LiSb3O4Br2 (space group Amm2, No. 38), keeping the LiSb3O4Cl2 lattice / r2SCAN+D4 / calculated E_g^dir 3.008 eV
Rh4AuIn3 (space group P4/mmm, No. 123) / PET-OMat-S (machine-learned potential) / polycrystalline shear modulus in the Voigt-Reuss-Hill approximation 56.21 GPa / Young's modulus (Voigt–Reuss–Hill average) 150.3 GPa / second-order elastic constant C11 249.2 GPa / second-order elastic constant C12 78.69 GPa / second-order elastic constant C13 132.6 GPa / second-order elastic constant C33 193.9 GPa
Sn2Ta2SSe7 (space group P3m1) / HSE06+D3(BJ) (remark: doubtful: it includes the strain energy of another functional's geometry) / ΔE_f -0.6 eV per atom
Au7In2Ga2 (space group C2/m, No. 12), biaxial ε_∥ = -1.5%, (001) plane / HSE06 (remark: doubtful) / strain energy 3.006 meV per atom
C10H10Cl4N2Pt (space group C2/m, No. 12), P = 6 GPa / HSE06+D3(BJ) / calculated E_g^dir 2.239 eV
CdHgZnSe3 (space group P3m1, No. 156) / LDA (remark: without LO-TO splitting) / highest-frequency Γ mode without LO–TO splitting 241 cm⁻¹
VTi2Si3C6 (space group P3m1, No. 156), P = 2 GPa / r2SCAN / lattice parameter a 3.155 angstrom / lattice constant c 15.79 angstrom / mass per unit volume 3.694 g/cm3 / mean NN distance 1.916 angstrom / shortest center-to-vertex distance in the Si coordination polyhedron 1.879 angstrom / longest Si–neighbour distance in the first coordination sphere 1.916 angstrom
Cr4GaTe4Se4 (space group F-43m, No. 216) / MS1 (remark: doubtful: a missing or small moment may come from starting with too little spin, or none) / electronic density of states near the Fermi level (within about 0.4 eV) 0.744 states/eV per atom
CoPtSn8 (space group C222, No. 21) / PET-OMat-S (machine-learned potential) / V/N 24 Å³/atom
SbSiSe (space group P4/nmm, No. 129) / LDA / V/N 21 Å³/atom
Ti2NbCoSi4 (space group Pmmm, No. 47) / r2SCAN / calculated band-gap energy 0.0 eV
Tl2WBr6 (space group Fm-3m, No. 225), biaxial ε_∥ = -2%, (111) plane / r2SCAN+SOC / V/N 30 Å³/atom